PBE gives O₉Pb₃SnZr₂ (space group P4/mmm) (at 4 GPa) a hole conductivity effective mass (directional harmonic mean) of 1.724 mₑ.